- second transition state in the aqueous cleavage of the Si-O bond of Si(OH)-O at a corner of the prism Si6O9, on the edge between its two triangles, whose other corners bear H (a cluster model of SiO2) by water (helped by H3PO4), 3 further explicit waters, etchant at 1 mol/L, associative path; at this point: 2 H transfers: B3LYP-D4/C-PCM distance between the central Si and the leaving O 1.674 angstrom, modulus of the imaginary frequency ω_i 417 cm⁻¹
- first transition state in the aqueous cleavage of the Si-O bond of Si-OH at a corner of the cage Si4O6, whose other corners bear H (a cluster model of SiO2) by F⁻, 3 further explicit waters, etchant at 1 mol/L, associative path; at this point: Si-F forms: B3LYP-D4/C-PCM distance between the central Si and the leaving O 1.617 angstrom, modulus of the imaginary frequency ω_i 157 cm⁻¹, silicon–fluorine separation along the forming bond 2.418 angstrom, angle of the bond being formed to the leaving-group bond 74 degrees